When Pt₅NiGeSi₂ [I4̄m2, No. 119] is calculated with HISS, the calculated band gap is 0.00 eV.

When Bi substituting for Sb in Sr4SbTe3 [Pm-3m] (1 in 4) is calculated with r2SCAN+rVV10, the density of states within about 0.4 eV of the Fermi level is 0.512 states/eV per atom.

We ran HLE16 on the (100) surface of CsPb2Cl5 [Immm] (4.3 Å film) and found that its ionization potential is 7.92 eV.

When a 2D slab of PtV₂S₆ (platinum vanadium sulfide) is calculated with DFT-r2SCAN, the density of states within about 0.4 eV of the Fermi level is 0.204 states/eV per atom.

When Ni substituting for Ru in intermetallic Hf₂MoRu [P4/mmm, No. 123] (sublattice concentration 1/8) is calculated with DFT-PBEsol, the density of states within about 0.4 eV of the Fermi level is 0.853 states/eV per atom.

When the (1 0 0) surface plane of intermetallic Ti₂Ga₅ [P4/mbm, No. 127] (thickness t = 9.0 Å) is calculated with v2-sregTM, the density of states within about 0.2 eV of the Fermi level is 0.825 states/eV per atom.

When Sb substituting for Sn (site 1 of 3) in intermetallic TiFe₆Sn₆ [P6/mmm, No. 191] (sublattice concentration 1/18) is calculated with DFT-PBEsol (remark: not the ground state), the substitution energy is 0.08 eV.

When the (112̄0) surface plane of WC-type hafnium monosulfide [P6̄m2, No. 187] (thickness t = 6.7 Å) is calculated with r2SCAN+SOC, the work function is 3.52 eV.

When In substituting for Al (site 1 of 2) in GaAl₅P₆ (gallium aluminum phosphide) [P31m, No. 157] (sublattice concentration 1/15) is calculated with B1WC, the calculated widest gap near the Fermi level is 2.477 eV and the calculated gap between filled and empty levels is 2.477 eV.

When Pb substituting for Ga (site 2 of 2) in Rh4CuZnGa2 [P4/mmm] (1 in 8) is calculated with HSEsol, the density of states within about 0.4 eV of the Fermi level is 0.339 states/eV per atom.

When the (100) surface of Co3Si [Pmmn] (7.9 Å film) is calculated with HSEsol (remark: doubtful: it includes the strain energy of another functional's geometry), the surface energy is 1.41 J/m².

When the (1 1 0) surface plane of intermetallic Hf₄IrAu [P4/mmm, No. 123] (thickness t = 4.6 Å) is calculated with r2SCAN+D3(BJ), the density of states within about 0.2 eV of the Fermi level is 0.954 states/eV per atom.

When intermetallic VMo [Fd3̄m, No. 227] is calculated with DFT-r2SCAN, the lattice constant a is 6.128 Å, the density is 8.480 g/cm³, the mean distance to the nearest neighbour is 2.653 Å and the shortest distance between two atoms is 2.653 Å.

When VPd2Ag [P4/mmm] is calculated with DFT-PBEsol, the density of states within about 0.4 eV of the Fermi level is 0.855 states/eV per atom.

We ran DFT-PBEsol on the (1 0 0) surface plane of intermetallic NbCoAl [Pnma, No. 62] (thickness t = 12.1 Å) and found that its work function is 4.38 eV.

When Pd substituting for Sn in α-tin monoxide [P4/nmm, No. 129] (sublattice concentration 1/16) is calculated with rVV10, the density of states within about 0.4 eV of the Fermi level is 0.025 states/eV per atom.

When a neutral O monovacancy in Ca₄PtBiO (calcium platinum bismuth oxide) [I4mm, No. 107] (35 atoms/cell) is calculated with r2SCAN+D3(BJ), the density of states within about 0.4 eV of the Fermi level is 0.359 states/eV per atom.

When the (101̄0) surface plane of Hf₃Ti₃GeSi₂ [P6̄2m, No. 189] (thickness t = 12.1 Å) is calculated with DFT-PBEsol, the work function is 3.94 eV.

We ran DFT-r2SCAN on a neutral Ca antisite on the Sc site (site 1 of 2) in CaSc₂MoO₆ (calcium scandium molybdenum oxide) [R3, No. 146] (40 atoms/cell) and found that its calculated widest gap near the Fermi level is 2.487 eV and its calculated gap between filled and empty levels is 0.258 eV.

We ran DFT-r2SCAN on the (010) surface of CsKPt2O4 [Amm2] (5.1 Å film) and found that its mean distance to the nearest neighbour is 2.148 Å, its distance between the film's outermost nuclei is 3.602 Å and its shortest distance between two atoms is 1.956 Å.

When the (11-20) surface of Au2AgZn [R-3m] (5.8 Å film) is calculated with DFT-r2SCAN, the surface energy is 0.98 J/m².

We ran DFT-HSE06 on a slab cut parallel to the (100) plane of K₂MgGeSe₄ (about 12 Å thick, orientation given in the ordered crystal's axes, with tellurium in place of the outermost selenium) and found that its calculated smallest direct gap is 2.572 eV.

We ran DFT-HSE06 on Te substituting for Se in a sheet of Ta₂BSe₂ (sublattice concentration 1/14) (remark: doubtful) and found that its work function is 5.30 eV.

We ran DFT (LDA) on the (1 1 0) surface plane of intermetallic Zr₂Co₂Sn [Cmmm, No. 65] (thickness t = 7.4 Å) and found that its calculated band gap is 0.00 eV.

When the (001) surface of FeGeO3 clinopyroxene [C2/c] (10.0 Å film) is calculated with DFT-HSE06, the ionization potential is 5.94 eV.

When the (10-10) surface of SrPt2CuSi2 [P-3m1] (7.2 Å film) is calculated with DFT-PBEsol, the work function is 4.37 eV.

We ran DFT-HSE06 on the (0 0 1) surface plane of intermetallic Nb₁₀Mo [C2/m, No. 12] (thickness t = 18.5 Å) and found that its calculated band gap is 0.00 eV.

When Mg3BN3 [P4/mmm] is calculated with optB88-vdW, the calculated smallest direct gap is 0.569 eV.

When Bi substituting for Ge (9-fold site) in Ca₅Ge₃H [Fmmm, No. 69] (sublattice concentration 1/12) is calculated with DFT (LDA), the density of states within about 0.4 eV of the Fermi level is 0.445 states/eV per atom.

When HfZrSn2S8 [P2/m] is calculated with r2SCAN+D3(BJ), the onset of strong absorption (10 per μm) is 2.046 eV, the reflectance at 589 nm is 31.91 %, the refractive index at 589 nm is 3.495, the extinction coefficient at 589 nm is 0.570, the refractive index at 193 nm is 2.594 and the extinction coefficient at 193 nm is 2.191.

When the (1 0 0) surface plane of K₅AuI₄ (potassium gold iodide) [I4/mmm, No. 139] (thickness t = 9.8 Å) is calculated with SevenNet-l3i5+D3(BJ) (machine-learned potential), the surface energy is 0.25 J/m².

When a neutral Au-on-Nb antisite in NbAuAl [P-6m2] (36-atom cell, from the pure elements) is calculated with DFT-HSE06 (remark: doubtful: it includes the strain energy of another functional's geometry), the defect formation energy is 0.05 eV.